DFT results

- MnFe3Al4 in P4/mmm: r2SCAN+DMFT at 600 K with a fixed double counting, paramagnetic, from the conductivity under 0.5 eV effective plasma frequency ωp from the DMFT optical spectral weight below 0.5 eV 4.25 eV
- NdCo2AsN in Cmcm: r2SCAN+DMFT at 600 K with no U on the anions and a fixed double counting, paramagnetic, from the conductivity under 0.5 eV effective plasma frequency ωp from the DMFT optical spectral weight below 0.5 eV 3.65 eV
- ZrMn6Ga2Sn4 in P6/mmm, double counting: fixed, bands: r2scan, kelvin: 600, wavelength: 5000: r2SCAN+DMFT at 600 K with a fixed double counting, paramagnetic, from the conductivity under 0.5 eV effective plasma frequency ωp from the DMFT optical spectral weight below 0.5 eV 3.31 eV
- La2Co2Ge2N in C2/m, double counting: fixed, bands: r2scan, kelvin: 600, wavelength: 5000: r2SCAN+DMFT at 600 K with no U on the anions and a fixed double counting, paramagnetic, from the conductivity under 0.5 eV effective plasma frequency ωp from the DMFT optical spectral weight below 0.5 eV 3.60 eV
- ErZrMn4Si4 in P4/mmm: r2SCAN+DMFT at 600 K with a fixed double counting, paramagnetic, from the conductivity under 0.5 eV effective plasma frequency ωp from the DMFT optical spectral weight below 0.5 eV 3.54 eV
- YMn4Ga4Al4 in I4/mmm, double counting: fixed, kelvin: 600, wavelength: 633: r2SCAN+DMFT at 600 K with a fixed double counting, paramagnetic, from the conductivity under 0.5 eV effective plasma frequency ωp from the DMFT optical spectral weight below 0.5 eV 3.92 eV
- Ca2Co2GeN in Immm, double counting: fixed, kelvin: 600, wavelength: 248: r2SCAN+DMFT at 600 K with no U on the anions and a fixed double counting, paramagnetic, from the conductivity under 0.5 eV effective plasma frequency ωp from the DMFT optical spectral weight below 0.5 eV 3.46 eV
- NaFe4As12 in Im-3: r2SCAN+DMFT at 600 K with no U on the anions and a fixed double counting, paramagnetic, from the conductivity under 0.5 eV effective plasma frequency ωp from the DMFT optical spectral weight below 0.5 eV 2.77 eV